Calculations on bismuth manganese scandium oxide (Bi2MnScO6) (#15) with r2SCAN yield a bulk modulus of 97 GPa. With vdW-DF-cx, we obtain for Pr2GeAs (Cmcm) a ρ_calc of 6.75 g/cm3, a decomposition energy (negative if stable) of 12 meV/atom and a Fermi-level density of states of 0.39 per eV per atom. With r2SCAN, we obtain for the Y-Ir-Al compound YIrAl (#189) a total magnetic moment per atom of 0.00 μ_B/atom. Calculations on Sr2CoO4 (I4/mmm) with r2SCAN yield a calculated band-gap energy of 0.00 eV. Calculations on YSc(BO3)2 (#148) with r2SCAN yield an ε∞ of 3.39, a frequency of the lowest-lying optic mode at the zone centre of 135 1/cm, a maximum phonon frequency ω_max at Γ (with NAC) of 1380 1/cm and an average frequency ω_avg of the polar lattice vibrations of 198 1/cm. With r2SCAN, we obtain for pyrite CuS2 an attenuation length at a wavelength of 30.4 nm from time-dependent DFT of 48.4 nm, an attenuation length at a wavelength of 58.4 nm from time-dependent DFT of 11.4 nm, a 30.4 nm reflectivity calculated with time-dependent DFT of 0.38 % and a 58.4 nm reflectivity calculated with time-dependent DFT of 20.0 %. Calculations on zincblende BePo with DD-r²SCANH with spin-orbit coupling yield a calculated band-gap energy of 1.67 eV. Calculations on silver magnesium indium selenide (AgMg2InSe4) (#8) with HSE06 yield a calculated band-gap energy of 1.13 eV. With r2SCAN, we obtain for niobium gallium antimonide (Nb5GaSb2) (#140) a cell volume per atom of 18.3 Å3/atom. Calculations on tungsten nickel phosphide (W2NiP3) (#12) with r2SCAN yield a total magnetic moment per atom of 0.00 μ_B/atom. With r²SCAN, for one domain at 0 K, we obtain for Mg2GaSbN4 (#31) a magnitude of d33 along [001] of 7.0 pC/N. Calculations on the (103) Be2PbSiAs4 surface (#82) with r2SCAN yield an E_surf of 0.78 J m-2. Calculations on Cu2In2Se3S (#5) with Boltzmann equation in the hybrid HSE06 yield a wave-like tunneling fraction of κL at 300 K from the Boltzmann transport equation with HSE06 of 1.87 %, a lattice thermal conductivity anisotropy ratio κ_max/κ_min at 300 K (BTE, HSE06) of 1.12, a min. principal κL (300 K, BTE, HSE06) of 5.26 W m⁻¹ K⁻¹, an average phonon linewidth as a percentage of frequency at 300 K from a BTE calculation at the HSE06 level of 3.09 % and an average lattice thermal conductivity at 300 K (HSE06) of 5.52 W m⁻¹ K⁻¹. Calculations on MgTaN2 (I41/amd) with r2SCAN yield a total magnetic moment per atom of 0.00 μ_B/atom. With r2SCAN, we obtain for a (10-14)-oriented surface of thorium uranium carbide (ThUC2) (#166) a workfunction of 2.13 eV. With vdW-DF-cx, we obtain for SbTeSe3 (#2) a cell volume per atom of 26.9 Å3/atom.